Calculated properties

[DFT-r2SCAN] interstitial H in amorphous InGaZnO4 (cooled at 3 K/ps), 168-atom sample no. 7 (remark: a learned potential made the glass; not checked against measurements; the RPA puts such levels lower in energy): energy below the CB edge at which the formation energies of the most stable +1 site and the most stable -1 site cross (hydride only for charge -1) = -0.92 eV, energy of the conduction band minimum relative to the (+1/-1) transition level, between each charge state's most favourable site = -0.60 eV
[DFT-r2SCAN] interstitial O in amorphous Ga-Zn oxide (Ga:Zn = 2:1), at a site where it rests at charge 0 as a peroxide ion, with O bonded to Ga at 2.06 Å, Ga at 2.22 Å, and O bonded to Ga at 1.95 Å, Ga at 2.08 Å (remark: a learned potential made the glass; not checked against measurements, and a related check on crystals missed; a single hole may be bound too weakly; one site in one model): E_CBM - E(0/1−) = 1.22 eV, E_CBM - E(1−/2−) = 1.10 eV, E(0/1−) - E_VBM = 0.44 eV, E(1−/2−) - E_VBM = 0.56 eV
[DFT-HSE06] a-In-Ga-Zn-O (In:Ga:Zn = 5:1:6) containing an H_i defect, 162-atom cell, configuration 7 (remark: a learned potential made the glass; not checked against measurements; the RPA puts such levels lower in energy): energy below the CB edge at which the formation energies of the most stable +1 site and the most stable -1 site cross (hydride only for charge -1) = -1.05 eV, energy of the conduction band minimum relative to the (+1/-1) transition level, between each charge state's most favourable site = -0.57 eV
[HSE06 (relaxed in HSE06)] substitutional F at the O site in a-InGaZnO with In:Ga:Zn = 1:4:1, on a threefold-coordinated O site with Ga neighbors at 1.88, 1.89 and 2.00 Å in the pristine host (remark: a learned potential made the glass; not checked against measurements; one site in one model; may include the glass's own relaxation; the ion has left its site, so it's more like an interstitial near a neutral vacancy; includes a lasting rearrangement of the glass): E_CBM - E(1+/1−) = -0.41 eV
[DFT-r2SCAN] interstitial H in amorphous In-Ga oxide (In:Ga = 1:2), mean over sites (remark: a learned potential made the glass; not checked against measurements; the RPA puts such levels lower in energy; some of its traps are shallow in r2SCAN, and may ionise in a larger cell): E_CBM - E(1+/1−) = -0.74 eV, +1/-1 defect level depth below the conduction band edge (positive = below EC), after any hop to a lower-energy site in each charge state = -0.75 eV
[HISS] interstitial H in amorphous Ga-Zn oxide (Ga:Zn = 1:5), mean over sites (remark: a learned potential made the glass; not checked against measurements; some of its traps are shallow in r2SCAN, and may ionise in a larger cell): E_CBM - E(1+/1−) = -0.15 eV, +1/-1 defect level depth below the conduction band edge (positive = below EC), after any hop to a lower-energy site in each charge state = -0.14 eV
[HISS] interstitial O2 molecule in amorphous In-Ga-Zn oxide (In:Ga:Zn = 4:1:1), adjacent to a void, where the charge 0 state is a triplet O2 molecule with no metal bound to either O (remark: a learned potential made the glass; not checked against measurements, and a related check on crystals missed; one site in one model): E_CBM - E(0/2−) = 1.34 eV, E_CBM - E(0/1−) = 1.46 eV, E_CBM - E(1−/2−) = 1.22 eV